Computed values

Au2PtZn2 (space group Cmmm, #65)
functional: r2SCAN
calculated band gap: 0.0 eV

CoGaRhS4 (space group P4122, #91)
functional: r2SCAN
states at the Fermi level per eV per atom of its element (Co 3d): 0.76
states at the Fermi level per eV per atom of its element (Ga 4s): 0.029
states at the Fermi level per eV per atom of its element (Ga 4p): 0.094
states at the Fermi level per eV per atom of its element (Rh 4d): 0.14
states at the Fermi level per eV per atom of its element (S 3p): 0.15

CaYP7O20 (space group C2/c)
functional: r2SCAN
elastic constant (C11): 96.5 GPa
elastic constant (C12): 35.3 GPa
elastic constant (C13): 9.4 GPa
elastic constant (C22): 78.4 GPa
elastic constant (C23): 26.8 GPa
elastic constant (C33): 75.6 GPa

Ga6Pb5S15Zn (space group Ama2, #40)
functional: r2SCAN shifted to the HSE06 gap+SOC
refractive index at 589 nm (along a): 3.02
refractive index at 589 nm (along b): 2.90
refractive index at 589 nm (along c): 2.91

Ba2ZnSi2S7 (space group C2/c)
functional: r2SCAN+rVV10
mean Bader basin volume (Ba): 27.8 Å³
mean Bader basin volume (Zn): 12.7 Å³
mean Bader basin volume (Si): 6.0 Å³
mean Bader basin volume (S): 31.4 Å³

BaCF (space group C2/m, #12)
functional: r2SCAN
gap slope with pressure: -100 meV/GPa
calculated gap slope with log volume: 4.70 eV
calculated least direct gap slope with log volume: 3.82 eV
hydrostatic bulk modulus: 47.0 GPa

C6H3FeN2O5 (space group C2/c, #15)
functional: r2SCAN+rVV10 shifted to the HSE06 gap
refractive index at 589 nm (at 36° from a): 1.82
refractive index at 589 nm (along b): 1.96
refractive index at 589 nm (at 37° from c): 2.10

C20H19ClN2O (space group P1, #1)
functional: r2SCAN+rVV10 shifted to the HSE06 gap
refractive index at 589 nm (at 46° from b): 1.70
refractive index at 589 nm (at 31° from c): 1.92
refractive index at 589 nm (at 39° from a): 2.02